{"compound": "L12 Fe₃Ni(111)", "system": "t_film = 6.1 Å", "method": "PBEsol", "work function Φ [eV]": 5.05}
{"compound": "GeSb₂Se₄", "system": "Se-site I (site 4 of 4) in a sheet, substituted fraction x = 1/16", "method": "r2SCAN+rVV10", "remark": "doubtful", "work function Φ [eV]": 4.76}
{"compound": "PtBiTe", "space_group": "P213", "system": "(001) surface, 10.1 Å film", "method": "PBE", "work function Φ [eV]": 4.28}
{"compound": "MnFeP2Te6", "space_group": "R3", "system": "sheet, 2 layers", "method": "r2SCAN+rVV10", "remark": "doubtful", "work function Φ [eV]": 4.71}
{"compound": "TiSe₂", "system": "Ti-site Sb in a sheet, with 14.3% antimony and +3% equibiaxial strain in the sheet plane", "method": "WC", "work function Φ [eV]": 5.49}
{"compound": "NiHgAl4", "space_group": "R-3m", "system": "(11-20) surface, 4.1 Å film", "method": "LDA", "work function Φ [eV]": 4.15}
{"compound": "Co₂NiSi₆(100)", "space_group": "I4/mmm", "system": "t_film = 3.8 Å", "method": "PBEsol", "work function Φ [eV]": 4.77}
{"compound": "SiC(11-20)", "space_group": "P3m1", "system": "t_film = 7.7 Å", "method": "HSE06", "remark": "doubtful: the step to a band edge, which was taken from another method's bands, may not hold here", "work function Φ [eV]": 5.04, "experiment": "SiC (phase not stated): work function 4.4 eV"}
{"compound": "NiAs-type PtSn(11-20)", "system": "t_film = 4.1 Å", "method": "PBEsol", "work function Φ [eV]": 4.70}
{"compound": "Ta₂NbC₂Si(110)", "space_group": "I4mm", "system": "t_film = 8.7 Å", "method": "PBE", "work function Φ [eV]": 4.27}
{"compound": "AlB2-type CaGa₂(11-20)", "space_group": "P6/mmm", "system": "t_film = 4.3 Å", "method": "PBE", "work function Φ [eV]": 3.40}
{"compound": "1H-CaAlSi", "space_group": "P-6m2", "system": "(11-20) surface, 6.3 Å film", "method": "PBE+D3", "work function Φ [eV]": 4.20}
{"compound": "fcc NiH(110)", "system": "t_film = 11.7 Å", "method": "r2SCAN", "work function Φ [eV]": 4.43}
{"compound": "InPb(11-20)", "space_group": "R-3m", "system": "t_film = 14.0 Å", "method": "PBE", "work function Φ [eV]": 3.68}
{"compound": "PdCu₃As₂(001)", "space_group": "P-4m2", "system": "t_film = 17.7 Å", "method": "PW91", "work function Φ [eV]": 4.64}
{"compound": "FePt₂Ni(110)", "space_group": "P4/mmm", "system": "t_film = 3.8 Å", "method": "LDA", "work function Φ [eV]": 5.40}
{"compound": "Ti₂ZrCN₂(110)", "space_group": "I4mm", "system": "t_film = 6.5 Å", "method": "r2SCAN", "work function Φ [eV]": 2.87}
{"compound": "Ru3Ni", "space_group": "Pmmm", "system": "(110) surface, 6.5 Å film", "method": "PBE", "work function Φ [eV]": 5.15}
{"compound": "La₃Pb₇(100)", "space_group": "Cmmm", "system": "t_film = 9.5 Å", "method": "r2SCAN", "work function Φ [eV]": 3.49}
{"compound": "HfGa₂(001)", "space_group": "I4₁/amd", "system": "t_film = 12.6 Å", "method": "vdW-DF-C09", "work function Φ [eV]": 3.86}
{"compound": "Nb₂MoWSe₈", "system": "2D sheet", "method": "LDA", "work function Φ [eV]": 5.68}
{"compound": "body-centered tetragonal In(101)", "system": "t_film = 13.5 Å", "method": "PBE", "work function Φ [eV]": 3.64, "experiment": "In (tetragonal, In type, I4/mmm): work function 4.08 eV"}
{"compound": "rock-salt ZrN", "space_group": "Fm-3m", "system": "(001) surface, 18.2 Å film", "method": "r2SCAN", "work function Φ [eV]": 2.11, "experiment": "ZrN (Fm-3m): work function 3.9 eV"}
{"compound": "B20 CoSi(001)", "space_group": "P2₁3", "system": "t_film = 8.8 Å", "method": "r2SCAN", "work function Φ [eV]": 4.51, "experiment": "CoSi (P213): work function 4.87 eV (polycrystal)"}